r2SCAN predicts that an O atom (neighbours Ga at 1.82 Å (which has 3 O), Ga at 1.84 Å (4 O), Zn at 1.99 Å (4 O); 3.02 Å from the defect) at an O vacancy (charge +1; the missing O was bonded to 1 In, 1 Ga and 1 Zn; nearest metals Zn at 1.7 Å, Ga at 2.1 Å, In at 2.5 Å, Ga at 3.2 Å and Ga at 3.5 Å) in InGaZnO₄ (amorphous, quench rate = 270 K/ps) (remark: not checked against measurements; a learned potential made the glass; this form is never the stable one in HSE06) has a one-third of the trace of the ¹⁷O hyperfine tensor of -20.0 MHz, a smallest-magnitude principal value of the ¹⁷O hyperfine tensor of -8.5 MHz, an oxygen-17 principal hyperfine parameter A of intermediate magnitude of -8.8 MHz and a largest-magnitude principal value of the ¹⁷O hyperfine tensor of -42.7 MHz. HSE06 on r²SCAN geometries predicts that an O atom (neighbours Ga at 1.90 Å (which has 3 O), Zn at 1.99 Å (4 O), Zn at 2.04 Å (4 O), Zn at 2.13 Å (4 O); 3.44 Å from the defect) at an O vacancy (charge +1; the missing O was bonded to 1 Ga and 3 Zn; nearest metals Ga at 1.9 Å, Zn at 2.5 Å, Zn at 2.6 Å, Zn at 2.7 Å and Ga at 3.6 Å) in a-GaZnO (Ga:Zn = 1:1) (remark: not checked against measurements; a learned potential made the glass; this form is never the stable one in HSE06) has a one-third of the trace of the ¹⁷O hyperfine tensor of -79.0 MHz, a smallest-magnitude principal value of the ¹⁷O hyperfine tensor of -65.0 MHz, an oxygen-17 principal hyperfine parameter A of intermediate magnitude of -66.0 MHz and a largest-magnitude principal value of the ¹⁷O hyperfine tensor of -104 MHz. r2SCAN gives an O atom (neighbours Ga at 1.94 Å (which has 5 O), Ga at 1.97 Å (3 O), Zn at 1.99 Å (4 O), Zn at 2.15 Å (5 O); 2.97 Å from the defect) at an O vacancy (charge +1; the missing O was bonded to 1 In and 2 Ga; nearest metals Ga at 1.7 Å, In at 2.0 Å, Ga at 2.4 Å, Zn at 2.7 Å and Ga at 3.6 Å) in amorphous mixed oxide of indium, gallium and zinc in the atomic proportions 1:2:1 (remark: not checked against measurements; a learned potential made the glass; this form is never the stable one in HSE06) a one-third of the trace of the ¹⁷O hyperfine tensor of -34.1 MHz, a smallest-magnitude principal value of the ¹⁷O hyperfine tensor of -24.2 MHz, an oxygen-17 principal hyperfine parameter A of intermediate magnitude of -24.4 MHz and a largest-magnitude principal value of the ¹⁷O hyperfine tensor of -53.7 MHz. HSE06 on r²SCAN geometries gives an O atom (neighbours Ga at 1.87 Å (which has 4 O), Zn at 1.98 Å (4 O), Ga at 2.21 Å (4 O), Zn at 2.21 Å (4 O), Zn at 2.49 Å (5 O); 2.88 Å from the defect) at an O vacancy (charge +1; the missing O was bonded to 1 Ga and 2 Zn; nearest metals Zn at 1.8 Å, Ga at 1.8 Å, Ga at 2.8 Å, Zn at 2.9 Å and Zn at 3.4 Å) in amorphous mixed oxide of indium, gallium and zinc in the atomic proportions 1:3:6 (remark: not checked against measurements; a learned potential made the glass; it may ionize in a larger cell; this form is never the stable one in HSE06) a one-third of the trace of the ¹⁷O hyperfine tensor of -70.1 MHz, a smallest-magnitude principal value of the ¹⁷O hyperfine tensor of -63.5 MHz, an oxygen-17 principal hyperfine parameter A of intermediate magnitude of -63.8 MHz and a largest-magnitude principal value of the ¹⁷O hyperfine tensor of -83.0 MHz.